Simulation summary

When tantalum niobium vanadium oxide (Ta<sub>2</sub>NbVO<sub>10</sub>) in Pm (uniaxial strain ε = -1.5% along [001]) is calculated with GGA-PBE, the longest distance from Ta to its first shell of neighbours is 2.223 Å and the mean transverse strain is 0.559 %.

We ran r²SCAN on TaTi3Si4 in Pmmm (+4.5% biaxial strain in the (001) plane) and found that its longest distance from Ta to its first shell of neighbours is 2.954 Å and its strain normal to the (001) plane is -4.335 %.